Crystal  Space group  Case  Functional  Remark  CBM effective mass [m₀]
LiAgGa$_2$S$_4$  I$\bar{4}$2m  biaxial ε$_∥$ = +1.2%, (001) plane  PBEsol  doubtful: the differences between the cells may be largely numerical noise or rounding  0.22
PbAl$_2$ZrO$_6$  R32  -  PBEsol  -  1.30
Ba$_2$YInSe$_5$  Cmc2$_1$  biaxial ε$_∥$ = +1%, (001) plane  PBE  -  0.22
W$_3$MoS$_8$  P$\bar{6}$m2  biaxial ε$_∥$ = -1.2%, (0001) plane  PBE+D3(BJ)  -  0.51
MgZnSe$_2$  P3m1  -  LDA (VWN)  -  0.12
NaOH  R3m  strained +1.5% in shear between [0001] and [11$\bar{2}$0]  AM05  -  0.44
LiBaGaP2  I-4m2  +1% uniaxial strain along [001]  PBEsol  -  0.29
monoclinic Mg4S2SeTe  Cm  -  MS2  -  0.27
BiSbTe$_3$  -  two-dimensional crystal  PBEsol  -  0.09
NaAuF4  I4/mcm  -1% biaxial strain in the (110) plane  PBEsol  doubtful  2.27
In$_4$Ga$_4$SSe$_7$  P3m1  biaxial ε$_∥$ = -0.75%, (0001) plane  PBEsol+D3  -  0.12
Sc$_2$InGaO$_6$  R3  biaxial ε$_∥$ = +1%, (0001) plane  r2SCAN  -  0.43
GeSiP$_2$  P3m1  at 0.5 GPa  LDA  doubtful  0.33
LiInO$_2$  P6$_3$/mmc  -  LDA  -  0.32
LiAgIn$_2$S$_4$  I$\bar{4}$  -  r2SCAN+D3(BJ)  -  0.23
Zn$_2$SnGeO$_6$  C2/m  uniaxial strain ε = -2% along [001]  r2SCAN  -  0.25